With r²SCAN-D4//ωB97X-D3(BJ), we obtain for dissociative ionization of gas-phase AlOI by electron impact to give AlI⁺ + O + 2e⁻ (remark: not checked against measurements) a thermochemical threshold energy at 0 K of 13.16 eV.

Calculations on an O atom (bonded to 1 In, 1 Ga and 2 Zn; to 1 Ga and 2 Zn without the defect; 3.29 Å from the defect) at an O vacancy (charge 0; the missing O was bonded to 1 In, 1 Ga and 1 Zn; nearest metals Ga at 1.4 Å, Zn at 1.5 Å, In at 2.8 Å, Ga at 3.3 Å and Zn at 3.5 Å) in amorphous In-Ga-Zn-O (In:Ga:Zn = 1:1:4) with LAK on r²SCAN geometries (remark: such values missed their lab check; a learned potential made the glass) yield a quadrupole coupling C_Q of ¹⁷O of -3.00 MHz.

With ωB97M-V//ωB97X-D3(BJ), we obtain for the gas-phase dissociation TaCl5(NCMe)⁺ → TaCl5⁺ + MeCN (NCMe: acetonitrile) (remark: not checked against measurements) a dissociation energy at 0 K of 1.76 eV.

With r²SCAN, we obtain for a Zn atom (bonded to 4 O at 1.91 to 2.09 Å) in amorphous InGaZnO4 of low density (4.75 g/cm³) (defect-free, quenched sample 7) (remark: such values missed their lab check; a learned potential made the glass; the sign means little, as η is near 1) a quadrupole coupling C_Q of ⁶⁷Zn of 24.2 MHz and a field-gradient asymmetry η of 0.94.

Calculations on Mo(CO)6 adsorbed on a full inhibitor layer of acetylacetone (enol) (bound by Hacac + OH* → C5H7O2* + H2O; 3.6 per nm²) on amorphous Al2O3 with 7.2 OH per nm² (1.11 nm² cell) with r²SCAN+rVV10 (remark: not checked against measurements; one patch of a glass that a learned potential made; the slab has a lower form) yield a molecular adsorption energy (negative if bound) of -0.49 eV.

With r²SCAN+rVV10, we obtain for H2 adsorbed on a full inhibitor layer of pivalic acid (bound by tBuCOOH + OH* → C5H9O2* + H2O; 0.7 per nm²) on methylated a-SiO2 slab modeling SiOCH, bearing 2.8 Si-CH3 groups and 1.4 OH groups per nm² (1.45 nm² supercell) (remark: this method missed its lab check on layers' densities and losses; one patch of a glass that a learned potential made; the slab may have a lower form) a molecular adsorption energy (negative if bound) of -0.08 eV.

Calculations on the aqueous cleavage of the Si-Cl bond of Si(OSiH3)3-Cl (a cluster model of SiO2 with leftover Cl) by acid hydrolysis with H3O⁺ (plus 3 explicit H2O, etchant conc. 1 M, proceeding associatively) with LC-ωPBE-D3(BJ)/SMD//B3LYP-D4 (remark: this method missed its lab check; probably too high, as the hydronium must stay beside the bond) yield a Gibbs energy of the reactant complex relative to the separated reactants (25 °C) of 43.4 kJ/mol, a Gibbs energy of the first transition state relative to the separated reactants (Si-O forms, 25 °C) of 82.5 kJ/mol, a Gibbs energy of the intermediate relative to the separated reactants (adduct, 25 °C) of 77.3 kJ/mol, a Gibbs energy of the second transition state relative to the separated reactants (Si-Cl breaks and H transfer, 25 °C) of 82.7 kJ/mol and a Gibbs energy of the product complex relative to the separated reactants (25 °C) of 49.2 kJ/mol.

Calculations on an In atom (bonded to 5 O at 2.12 to 2.18 Å) in amorphous In-Ga-Zn-O (In:Ga:Zn = 2:2:1) (undefected host, quenched structure no. 1) with r²SCAN with semicore states (remark: such values missed their lab check, which had only other elements; a learned potential made the glass) yield a quadrupole coupling C_Q of ¹¹⁵In of 334 MHz.

Calculations on H interstitial in an amorphous In-Ga mixed oxide (In:Ga = 1:2 by moles of metal) (average over samples) with HSE06 (remark: a learned potential made the glass; the activation energy is too high, to judge by measurements) yield a long-range migration barrier from the deepest site (charge +1) of 1.41 eV.

Calculations on the [HfCl4···Si(NH2)(OSiH3)3]‡ transition state on the gas-phase pathway to Hf(NH2)Cl3 + SiCl(OSiH3)3 (singlet path; second reactant: a molecular model of an amino group on oxide; surface modeled: silicon oxynitride) with ωB97X-D3(BJ) (remark: another of the model's groups binds in the highest saddle, which may lie too low) yield a magnitude of the imaginary frequency of 38 cm-1, a Hf-O distance (additional bond between the two reactants) of 2.26 Å, a Hf-O Mayer bond order (additional bond between the two reactants) of 0.37 and a total Hirshfeld charge on the first reactant's atoms of -0.07 e.

Calculations on cleavage on the (100) plane of RuSi (Pm-3m) (cut between atomic planes 1.46 Å apart, with Ru outermost on one side and Si on the other) with r²SCAN (remark: r2SCAN probably overstates the clean faces' magnetism) yield a rigid separation energy (at a rigid opening of 1.05 Å) of 3.645 J/m², a rigid separation energy (at a rigid opening of 1.4 Å) of 4.583 J/m², a rigid separation energy (at a rigid opening of 1.9 Å) of 5.461 J/m², a rigid separation energy (at a rigid opening of 2.6 Å) of 6.085 J/m², a rigid separation energy (at a rigid opening of 3.6 Å) of 6.499 J/m² and a rigid separation energy (rigidly separated, far apart) of 6.672 J/m².

Calculations on a Hf atom (in HfI3; bonded to 3 I, and to Si of the surface) of the adsorbed product of the step Si-H* + HfI4 → Si-HfI3* + HI on Si(100)-(2×1), with one H on each dimer atom (coverage 0.85 per nm²) with r²SCAN on r²SCAN+rVV10 geometries (remark: the product may have lower forms; less sure, as electrons probably drifted into a level that the hole pulls down) yield a Bader charge of Hf (with the core hole, counting its charge) of 1.42 e and an adsorbate's gain of Bader electrons with the core hole (which overstates the charge transfer) of 0.66.

Calculations on an O atom (neighbours In at 2.13 Å (which has 7 O), In at 2.14 Å (5 O), In at 2.16 Å (6 O), In at 2.32 Å (6 O)) in a-In-Ga-O (cation ratio In:Ga = 3:1) (undefected host, quenched structure no. 1) with HSE06 ΔSCF on r²SCAN geometries (remark: not checked against measurements; a learned potential made the glass) yield a core-level O 1s binding-energy shift (relative to its element's mean in the defect-free film) of -0.27 eV.

With r²SCAN, we obtain for an O vacancy with added NH near the a-SiO2/a-InGaZnO4 interface (in the amorphous InGaZnO4, 3.3 Å away from interface 1) (remark: one site in one model; a metastable level in HSE06; the glass itself may hold the carrier; the passivant doesn't stay bonded at the defect; includes a wider rearrangement of the stack; an unsure charge correction; the same calculation in HSE06 missed its lab check) a transition level above valence band of amorphous InGaZnO4 (+4/+3) of 0.60 eV, a transition level above valence band of amorphous InGaZnO4 (+3/+2) of 0.46 eV and a transition level above valence band of amorphous InGaZnO4 (+2/+1) of 1.45 eV.

Calculations on hydroxylated bixbyite In2O3(111), with 3.4 bridging OH per nm², after adsorbing 0.6 HF per nm² (1.78 nm² cell) with r²SCAN+rVV10 yield a mean Bader charge before the modification (surface In bonded to 1 F of the added atoms) of 1.90 e, a mean Bader charge after the modification (surface In bonded to 1 F of the added atoms) of 1.99 e, a mean length of the intact back bonds to O before the modification (surface In bonded to 1 F of the added atoms) of 2.157 Å and a mean length of the intact back bonds to O after the modification (surface In bonded to 1 F of the added atoms) of 2.207 Å.

Calculations on the reaction Ge (second layer) + Si (top layer) → Ge (top layer) + Si (second layer) (direct exchange between the top two layers; the two bonded atoms swap places directly, with no adatom or vacancy to help) on H/Si(001)-(2×1) with ε∥ = −3.0% (2.22 nm² surface cell) with HSE06-D3(BJ)//r²SCAN+rVV10 with a ωB97M-V cluster correction (remark: not checked against measurements) yield an activation barrier of 3.59 eV and a reverse barrier of 3.47 eV.

With B2GP-PLYP-D3(BJ)//ωB97X-D3(BJ), we obtain for the gas-phase dissociative ionization e⁻ + RhH → Rh⁺ + H + 2 e⁻ (remark: not checked against measurements; an atom's spin-orbit lowering may be too small) a thermochemical threshold energy at 0 K of 10.16 eV.

With ωB97M-V/SMD//B3LYP-D4, we obtain for Ge-O bond breaking by HF2⁻(aq) in GeO2 modeled as a Ge(OH)F2-OGe(OH)3 cluster (plus 3 explicit H2O, etchant conc. 1 M, proceeding associatively) (remark: this method missed its lab check) an electronic energy of the third intermediate relative to the separated reactants (adduct) of -140.8 kJ/mol, an electronic energy of the fourth transition state relative to the separated reactants (Ge-O breaks) of -114.8 kJ/mol and an electronic energy of the product complex relative to the separated reactants of -145.8 kJ/mol.

With HSE06 (partly with r²SCAN force constants) + T-matrix and Boltzmann transport, we obtain for the point defect Nb_Si in 4H-silicon carbide (P63mc) (4H polytype, quasicubic silicon site, +1 charge state, without phonon-electron scattering, orientational average) (remark: the same calculation in r2SCAN missed its lab check on dopants that give free carriers; the defect's scattering is probably a little low; from a small supercell, whose images affect the defect strongly) a lattice thermal conductivity at 300 K (1e17 defects/cm³) of 467 W/(m K), a lattice thermal conductivity at 300 K (1e18 defects/cm³) of 437 W/(m K), a lattice thermal conductivity at 300 K (1e19 defects/cm³) of 335 W/(m K) and a lattice thermal conductivity at 300 K (1e20 defects/cm³) of 178 W/(m K).

Calculations on the gas-phase ion-pair formation e⁻ + TaCl4(O2CH) → TaCl3(O2CH)⁺ + Cl⁻ + e⁻ with B2GP-PLYP-D3(BJ)//ωB97X-D3(BJ) (remark: not checked against measurements) yield a thermochemical threshold energy at 0 K of 7.36 eV.

Calculations on the gas-phase reaction Nb(OEt)5 + H2 → NbH(OEt)4 + EtOH with PBE0-D3(BJ) (remark: not checked against measurements) yield a reaction enthalpy at 298 K of 106.6 kJ/mol and a reaction entropy at 298 K and 1 bar of 60 J/(mol K).

Calculations on the point defect Fe_i in sinoite (disilicon dinitride oxide) with HSE06 (remark: a lower state may be missing; less sure for a partly filled d or f shell; the host's gap may be too narrow; this method missed its lab check) yield a transition level above valence band (+2/+1) of 2.52 eV, a transition level below conduction band (+2/+1) of 4.08 eV, a transition level above valence band (+1/-1) of 4.77 eV, a transition level below conduction band (+1/-1) of 1.83 eV, a transition level above valence band (-1/-2) of 5.72 eV and a transition level below conduction band (-1/-2) of 0.88 eV.

With LAK on r²SCAN geometries, we obtain for an O atom (bonded to 2 In and 1 Ga; 3.69 Å from the defect) at interstitial H (charge +1; as a hydroxyl; nearest metals Ga at 2.5 Å, In at 2.6 Å, Zn at 2.7 Å, Ga at 2.9 Å and Ga at 3.3 Å) in amorphous In-Ga-Zn-O (In:Ga:Zn = 1:3:2) (remark: such values missed their lab check; a learned potential made the glass) a quadrupole coupling C_Q of ¹⁷O of 4.19 MHz.

With HSE06, we obtain for an H interstitial near the Al2O3/GaN(0001) interface (interface 1: amorphous Al2O3 on the (0001) Ga-terminated face of GaN, site 0.6 Å into the Al2O3, bonded to 1 O at q = +1, to 1 Al at q = -1) (remark: one site in one model; one charge is only metastable; its depth differs with its charge; this method missed its lab check; includes rebonding) a mass-weighted displacement ΔQ between the charge states (+1/0) of 6.4 amu^½ Å.